In experiments on CeVO4 (wakefieldite, zircon type, I41/amd), the density is 4.8 g/cm³ (calculated from X-ray cell, natural mineral with small Pb content). According to DFT-r2SCAN, CeVO4 (cerium orthovanadate) [P2_1/c] has a calculated density of 5.91 g/cc, an energy above the lowest-energy combination of other phases of 109 meV per atom and an energy of cohesion of 6.48 eV atom⁻¹. According to r2SCAN+rVV10, AgGa2As [Cmc2_1] has a calculated density of 6.62 g/cc, an energy above the lowest-energy combination of other phases of 43 meV per atom, an energy of cohesion of 3.26 eV atom⁻¹ and a density of states at the Fermi level of 0.16 per eV per atom. At the DFT-r2SCAN level, Ag3F8 [P2_1/c] shows a calculated density of 5.27 g/cc, an energy above the lowest-energy combination of other phases of 33 meV per atom and an energy of cohesion of 2.59 eV atom⁻¹. At the DFT-r2SCAN level, ZrNiCu2 [Pm] shows a calculated density of 8.34 g/cc, an energy above the lowest-energy combination of other phases of 40 meV per atom, an energy of cohesion of 4.77 eV atom⁻¹ and a density of states at the Fermi level of 0.61 per eV per atom. At the DFT-r2SCAN level, Sc2NbO5 [Pnnm] (no spin) shows a calculated density of 4.19 g/cc and an energy of cohesion of 6.99 eV atom⁻¹. At the r2SCAN+U level, YPtCrO5 [Pna2_1] shows a calculated density of 7.84 g/cc and an energy above the lowest-energy combination of other phases of 61 meV per atom. At the r2SCAN+rVV10 level, ordered PdSe0.5S0.5 [P-4] shows a calculated density of 7.29 g/cc, an energy above the lowest-energy combination of other phases of 14 meV per atom, an energy of cohesion of 4.08 eV atom⁻¹ and a density of states at the Fermi level of 0.03 per eV per atom. According to DFT-r2SCAN, Y2RuO5 [Pnma] has a calculated density of 5.76 g/cc, an energy above the lowest-energy combination of other phases of 115 meV per atom and an energy of cohesion of 6.39 eV atom⁻¹.